Computed values

CaAu5Ge2 (Immm); DFT-r2SCAN; worst-axis resistivity scaling figure of merit ρ0 × λ: 18.8 ×10⁻¹⁶ Ω m²
Li8Pr7Ge10 (Cmmm); DFT-r2SCAN; worst-axis resistivity scaling figure of merit ρ0 × λ: 160 ×10⁻¹⁶ Ω m²
Mg6Ga3Sn (P2_1/c, #14); DFT-r2SCAN; worst-axis resistivity scaling figure of merit ρ0 × λ: 41.9 ×10⁻¹⁶ Ω m²
Y3PtAl3Sn2 (P-62m, #189); DFT-r2SCAN; worst-axis resistivity scaling figure of merit ρ0 × λ: 33.1 ×10⁻¹⁶ Ω m²
La5Ir2Pt (Cmcm, #63); DFT-r2SCAN; worst-axis resistivity scaling figure of merit ρ0 × λ: 66.5 ×10⁻¹⁶ Ω m²
ZrPdIn (P6_3/mmc, #194); DFT-r2SCAN; worst-axis resistivity scaling figure of merit ρ0 × λ: 29.0 ×10⁻¹⁶ Ω m²
Ba2Ag7Zn (P-4m2, #115); DFT-r2SCAN; worst-axis resistivity scaling figure of merit ρ0 × λ: 36.5 ×10⁻¹⁶ Ω m²
La2FeCo3Si4 (P-4m2); DFT-r2SCAN; worst-axis resistivity scaling figure of merit ρ0 × λ: 28.8 ×10⁻¹⁶ Ω m²
LaMg2Ga6 (Immm, #71); DFT-r2SCAN; worst-axis resistivity scaling figure of merit ρ0 × λ: 27.2 ×10⁻¹⁶ Ω m²
EuAs2O6 (P-31m, #162); DFT-r2SCAN; worst-axis resistivity scaling figure of merit ρ0 × λ: 179 ×10⁻¹⁶ Ω m²; current spin polarisation P: -45 %
CuSc6S4 (Cmcm, #63); DFT-r2SCAN; worst-axis resistivity scaling figure of merit ρ0 × λ: 36.6 ×10⁻¹⁶ Ω m²
Mg3Pt2Ga (Ibam, #72); DFT-r2SCAN; worst-axis resistivity scaling figure of merit ρ0 × λ: 16.1 ×10⁻¹⁶ Ω m²
Y3Ni2Pd (P4/mmm, #123); DFT-r2SCAN; worst-axis resistivity scaling figure of merit ρ0 × λ: 9.97 ×10⁻¹⁶ Ω m²
Y2Au6Al3 (R-3c); DFT-r2SCAN; worst-axis resistivity scaling figure of merit ρ0 × λ: 28.1 ×10⁻¹⁶ Ω m²
Pd2AgSn8 (C2/m, #12); DFT-r2SCAN; worst-axis resistivity scaling figure of merit ρ0 × λ: 18.7 ×10⁻¹⁶ Ω m²
SrPd3AuIn (P-6m2, #187); DFT-r2SCAN; worst-axis resistivity scaling figure of merit ρ0 × λ: 27.6 ×10⁻¹⁶ Ω m²
Hf4AgZn (P4/mmm); DFT-r2SCAN; worst-axis resistivity scaling figure of merit ρ0 × λ: 30.9 ×10⁻¹⁶ Ω m²
Y3Mg3PdAg2 (P-62m, #189); DFT-r2SCAN; worst-axis resistivity scaling figure of merit ρ0 × λ: 23.4 ×10⁻¹⁶ Ω m²
La2PdAl3 (P6_3/mmc, #194); DFT-r2SCAN; worst-axis resistivity scaling figure of merit ρ0 × λ: 23.8 ×10⁻¹⁶ Ω m²
Zr4MnNiP2 (Pm, #6); DFT-r2SCAN; worst-axis resistivity scaling figure of merit ρ0 × λ: 69.9 ×10⁻¹⁶ Ω m²
Ca2LaAg9 (R-3m); DFT-r2SCAN; worst-axis resistivity scaling figure of merit ρ0 × λ: 19.6 ×10⁻¹⁶ Ω m²
La3Pt4As4 (Immm); DFT-r2SCAN; worst-axis resistivity scaling figure of merit ρ0 × λ: 46.8 ×10⁻¹⁶ Ω m²
NbNiB3 (Cmcm, #63); DFT-r2SCAN; worst-axis resistivity scaling figure of merit ρ0 × λ: 15.9 ×10⁻¹⁶ Ω m²; current spin polarisation P: -8 %
In6SnBi4 (P-6m2, #187); r2SCAN+rVV10; worst-axis resistivity scaling figure of merit ρ0 × λ: 24.9 ×10⁻¹⁶ Ω m²